DFT results

| Formula | Space group | Case | Functional | Remark | Result |
|---|---|---|---|---|---|
| InGaZnO4 in the amorphous state | - | Zn atom (bonded to 5 O; 3.64 Å from the defect) at an O vacancy holding two H (charge 0; as two H on metals; the missing O was bonded to 3 In and 1 Zn; nearest metals In at 2.1 Å, In at 2.3 Å, Zn at 2.3 Å, In at 2.4 Å and Zn at 2.9 Å) | r²SCAN | such values missed their lab check; a learned potential made the glass; includes a lasting rearrangement of the glass | C_Q(⁶⁷Zn) 29.4 MHz; asymmetry parameter η of the electric field gradient tensor 0.82 |
| electron-induced loss of a singly charged fluorine cation from gas-phase RuOF3 leaving neutral RuOF2 and 2 free electrons | - | - | r²SCAN-D4//ωB97X-D3(BJ) | not checked against measurements | thermochemical threshold at 0 K 21.00 eV |
| CH3CC* → CH2CC* + H* on Al/Ni-terminated NiAl(110) | - | - | optB88-vdW//rev-vdW-DF2 | the same calculation in rev-vdW-DF2 missed its lab check | activation barrier relative to the adsorbed reactant 1.39 eV |
| molybdenum disilicide | I4/mmm, #139 | Pt diffusing by the vacancy mechanism, on Si's site, paired with a vacancy of Si | optB86b-vdW on r²SCAN geometries | not checked against measurements; an upper bound; activation energies built on it missed their lab check | migration barrier within the (001) plane 0.84 eV; upper bound on the migration barrier for three-dimensional diffusion 2.63 eV; energy of the highest solute–vacancy exchange transition state above the lowest-energy solute–vacancy pair 0.30 eV |
| the gas-phase reaction Pt(MeCp)Me3 + NH3 → Pt(MeCp)Me2(NH2) + CH4 | - | - | PBE0-D3(BJ) | not checked against measurements | reaction enthalpy at 298 K 19.6 kJ mol⁻¹; ΔS of reaction at T = 298 K and p = 1 bar -22 J/(mol K) |
| orthorhombic antipolar Hf0.5Zr0.5O2 (space group No. 61, Pbca) containing cobalt on 6.25% of its cation sites and charge-balancing oxygen vacancies on 3.12% of its O sites | - | stress-free, one quasi-random Hf15Zr15Co2O62 cell | LDA | not checked against measurements | pseudocubic lattice parameter, shortest axis 4.955 Å; median of the three pseudocubic lattice parameters 5.031 Å; longest edge of the pseudocubic cell 5.179 Å |
| Si (Fd-3m) with Ge on 1.56% of the Si sites (7.7×10²⁰ cm⁻³) | - | periodic array of neutral dopants, at the undoped r2SCAN lattice, no spin-orbit coupling | TASK on r²SCAN geometries | not checked against measurements | shift of the valence band maximum on doping, referenced to the host atomic cores 0.009 eV; retained spectral weight at the valence band maximum (VBM) 100 %; fraction of the valence band edge state on germanium 2.5 %; ΔE_CBM (doped minus undoped, host cores aligned) 0.004 eV; fraction of spectral weight preserved at the conduction band edge 99 %; Ge character at the bottom of the conduction band 2.0 % |
| monoclinic Hf0.5Zr0.5O2 (P21/c) alloyed with La and Ta at 6.25% and 6.25% of the metal sites, respectively | - | clamped to the polar phase's (001) plane at -2% biaxial strain, in its own lowest orientation, one quasi-random Hf14Zr14La2Ta2O64 cell | r²SCAN+rVV10 | - | Born effective charge Z* of La (average) 4.36 e; Born effective charge Z* of Hf (average) 5.21 e; Born effective charge Z* of Zr (average) 5.29 e; Born effective charge Z* of Ta (average) 6.30 e; Born effective charge Z* of O (average) -2.63 e |
| the gas-phase reaction Ge(NEtMe)4 + H2O → Ge(NEtMe)3(OH) + HNEtMe | - | - | PBE0-D3(BJ) | - | modulus of the imaginary harmonic frequency of the transition structure 359 cm⁻¹; breaking O-H bond length in the transition state 1.357 Å; breaking Ge-N bond length in the transition state 2.009 Å; forming N-H bond length in the transition state 1.138 Å; forming Ge-O bond length in the transition state 2.337 Å |
| SiO2 on Si0.5Ge0.5(001) strained to Si | - | Si dangling bond (backed by two Si and one Ge, a centre of the Pb family) near the interface, 0.9 Å into the Si0.5Ge0.5 from interface 1 | HSE | one site in one model; this method failed its lab check on Si and SiC | thermodynamic charge-state transition energy (0/-1) from the valence band top of Si0.5Ge0.5 0.30 eV; CTL (0/-1) depth below the Si0.5Ge0.5 CBM 0.43 eV; 0/-1 trap level above the valence band edge of amorphous SiO2 4.29 eV; Ec − E(0/-1), amorphous SiO2 3.18 eV |
| the gas-phase dissociative ionization e⁻ + RhFCl → RhF + Cl⁺ + 2 e⁻ | - | - | r²SCAN-D4//ωB97X-D3(BJ) | not checked against measurements; an electronic state is unsure | thermochemical threshold at 0 K 16.79 eV |
| a free-standing (001) film of 6 cation layers cut from brookite (Pbca) TiO2 | - | indexed on a 9.2 × 5.4 × 5.1 Å cell, with 5 HF taken up on each face per 50 Å² cell | r²SCAN+rVV10 | not checked against measurements | avg. bond length of surface O (CN = 3) 1.96 Å; average Bader charge of 3-fold coordinated surface O -1.17 e; mean cation–OH bond distance for 2-fold coordinated OH at the surface 1.99 Å; mean net Bader charge of OH bridging 2 cations at the surface -0.58 e; average Bader charge of surface H2O not bonded to any cation 0.07 e; mean d(M–H2O) for surface H2O bonded to 1 cation 2.00 Å |
| wurtzite GaN with Zn on 6.25% of the cation sites and W on 2.08% of the cation sites | - | stress-free, one quasi-random Ga44Zn3WN48 cell | r²SCAN+rVV10 | - | average Born effective charge of N perpendicular to the c axis -2.63 e; mean Z*∥(N), parallel to c -2.78 e |
| reaction of [Cd(H2O)7]²⁺ with C2H7NO in water to give [Cd(C2H7NO)(H2O)4]²⁺ and 3 H2O | - | ligand, in any protonation state: ethanolamine | PBE0-D3(BJ)/SMD//B3LYP-D4 with no outer waters | the same calculation in ωB97M-V/SMD missed its lab check; the method's mean absolute error on like measurements is 8.8 log units | log K for binding at 25 °C 8.6 |
| I in place of one Rh atom 4.5 Å below the stepped Rh(211) surface | - | - | rev-vdW-DF2 | - | h_I above the clean-surface top atomic plane -4.51 Å; off-site displacement of I 0.03 Å; shortest I–Rh distance 2.74 Å; Bader effective charge of I 0.34 e; largest shift in a host atom's position 0.11 Å |
| the gas-phase dissociative ionization e⁻ + TeHF → TeF⁺ + H + 2 e⁻ | - | - | ωB97M-V//ωB97X-D3(BJ) | not checked against measurements | thermochemical threshold at 0 K 11.78 eV |
| protonolysis channel of the gas-phase TiBr4 + CH3CH(CH3)OH reaction leading to Ti(CH3CH(CH3)O)Br3 + HBr | - | - | PBE0-D3(BJ)//ωB97X-D3(BJ) | the same calculation in ωB97M-V missed its lab check on activation energies | Δ‡H at 298 K (singlet PES, referenced to separated reactants) 5.1 kJ mol⁻¹ |
| gaseous As(OMe) | - | name: methoxoarsenic | ωB97M-V//ωB97X-D3(BJ) | the singlet is spin-contaminated, so the true gap is probably about twice this | ΔE(triplet → singlet) excluding zero-point energy 0.27 eV |
| CHC* on Ru/Si-terminated RuSi(110) (CsCl-type) | - | 0.97 nm² cell | rev-vdW-DF2 | lies above a mixture of thinner and denser layers in rev-vdW-DF2 | φ (coverage 8.2 nm⁻²) 4.01 eV; Bader net charge per adsorbed species (mean) at 8.2/nm² -0.94 e |
| the fifth transition state in the aqueous cleavage of the Si-N bond of SiF3-NHSiH3 (a cluster model of silicon nitride) by F⁻ with NH4⁺ | - | 3 further explicit waters, etchant at 1 mol/L, its parts already together, associative path; at this point: Si-N breaks | B3LYP-D4/C-PCM | - | Si–N distance to the leaving group 3.158 Å; imaginary frequency magnitude 62 cm⁻¹ |
| gas-phase reaction IrCp(cod) + H2 → IrH(cod) + CpH | - | cod: 1,5-cyclooctadiene | r²SCAN-D4//PBE0-D3(BJ) | not checked against measurements | reaction enthalpy at 298 K 224.7 kJ mol⁻¹ |
| amorphous SiO2 network averaging 1/6 OH group per Si atom (model stoichiometry Si36O75H6) | - | one HCl molecule, at one cell's lowest site, centred 2.79 Å from the nearest atom of the undisturbed glass, closest contact H to O 1.69 Å, at rest | r²SCAN+rVV10 | the glass is a bond-switching model | net Bader charge on the molecule -0.02 e; bond length of the molecule 1.318 Å; maximum host-atom displacement 0.66 Å; deformation energy of the glass 0.08 eV |
| Rh on Ru's site in amorphous Ru50Zr50 | - | mean over sites | r²SCAN | a learned potential made the glass | QB(Rh) -1.51 e; Bader region volume of the Rh atom 21.8 Å^3; local magnetic moment of Rh 0.0 μB; separation of the rhodium atom from its closest neighbor 2.64 Å |
| α-cristobalite SiO2(101) slab bearing 4.9 single silanols (≡Si-OH) per square nanometer of surface | - | band of the rock of CH3 bonded to N (mixed with the antisymmetric deformation of CH3 bonded to N; N-C stretch of CH3 bonded to N; the highest in wavenumber of 3 such; one mode per cell) at the reacting site after the step O-Hf(C5H5)(NMe2)2* → O-HfH(C5H5)(NMe2)* + MeN=CH2 (earlier: HfCp(NMe2)3 binds at O-H and loses NMe2 as HNMe2), 1.6 nm² cell | GGA-PBEsol | such values missed their lab check in r2SCAN+rVV10; the product may have lower forms | ν̃_harm 1251 cm⁻¹ |
| CH3CHCH2* on Ir(111) | - | - | detailed balance with unit sticking on optB88-vdW//rev-vdW-DF2 | the same calculation in rev-vdW-DF2 missed its lab check on binding energies | log10(kd/s⁻¹) for desorption at 200 °C 4.0; log10(kd/s⁻¹) for desorption at 300 °C 6.3; log10(kd/s⁻¹) for desorption at 400 °C 8.0 |
| 2H-WSe2 | P63/mmc | Ta on W's site, 2H polytype, at the measured lattice, charge -1 | r²SCAN | such values missed their lab check, which had only other elements | initial-state EB(defective) − EB(pristine) for Se 3d, averaged over 6 atoms 2.6 Å from the defect center -0.63 eV; initial-state EB(defective) − EB(pristine) for W 4f, averaged over 6 atoms 3.3 Å from the defect center -0.45 eV; initial-state EB(defective) − EB(pristine) for Se 3d, averaged over 3 atoms 4.1 Å from the defect center -0.35 eV |
| gaseous Sn(OMe)3 | - | name: trimethoxotin | B2GP-PLYP-D3(BJ)//ωB97X-D3(BJ) | not checked against measurements | vertical IE 8.30 eV; adiabatic IE 7.53 eV; VEA 2.28 eV; adiabatic electron affinity 3.08 eV; vertical detachment energy (VDE) of the anion 3.72 eV |
| Os2Al3 | I4/mmm, #139 | Al vacancy | RPBE | the same calculation in r2SCAN missed its lab check on diffusion in compounds; uses lower magnetic states in which it wasn't relaxed | effective E_f of the defect in stoichiometric material at 300 °C 2.18 eV |
| tetragonal (P42/nmc) HfO2 with Mg on 3.12% of the cation sites and compensating vacancies on 1.56% of the O sites | - | clamped to the polar phase's (111) plane at +1% biaxial strain, in its own lowest orientation, one quasi-random Hf31MgO63 cell | GGA-PBEsol | the same calculation in r2SCAN+rVV10 missed its lab check; the tetragonal cell is distorted, and is tetragonal only on average | ΔE relative to the polar Pca2_1 film 43.4 meV per formula unit |
| amorphous Al2O3 with one added Sb atom | - | mean over cells' lowest sites | HSE06 on r²SCAN geometries | not checked against measurements; a learned potential made the glass | (+/3+) transition level above the valence band 2.59 eV; (−/+) transition level above the valence band 3.70 eV |
| loss of neutral AlCl2 on electron ionization of gaseous AlCl2(NiPr2) to leave a rearranged NiPr2⁺ cation and 2 free electrons | - | - | PBE0-D3(BJ)//ωB97X-D3(BJ) | not checked against measurements | thermochemical threshold at 0 K 8.89 eV |
| the gas-phase dissociation Ti(OiPr)4⁺ → Ti(OiPr)3 + OiPr⁺ (rearranged) | - | - | ωB97M-V//ωB97X-D3(BJ) | not checked against measurements | dissociation energy (T = 0 K) 1.10 eV |